Computed values

## bare Co(0001), surface Co atom (bonded to 9 Co, and to 2 Si of the adsorbate; 0.1 Å above the adsorbate-free surface's top heavy atom) beside reacted Si2H6 (split into H4Si2 (on Co) and 2 × H (on Co)), coverage 1.19 per nm²
PBEsol ΔSCF on r²SCAN+rVV10 geometries results
remark: its lab check passed, but had no case like this; other products may be lower; about the mean of a spin-split line
core-level Co 2p3/2 binding-energy shift (relative to the substrate's own line): -0.01 eV

## adsorbate-free (111) surface of CoSi2 with Si/Co/Si as its top three atomic layers, surface Co atom (bonded to 7 Si, and to B of the adsorbate; 0.5 Å below the adsorbate-free surface's top heavy atom) beside reacted BCl3 (split into BCl2 (on Co and Si) and Cl (on Co and Si)), θ = 0.91 nm⁻²
r²SCAN ΔSCF on r²SCAN+rVV10 geometries results
remark: its lab check passed, but had no case like this; other products may be lower
core-level Co 2p3/2 binding-energy shift (relative to the substrate's own line): 0.31 eV
initial-state part of the Co 2p3/2 shift (relative to the substrate's own line): 0.36 eV
final-state (screening) part of the Co 2p3/2 shift (relative to the substrate's own line): -0.05 eV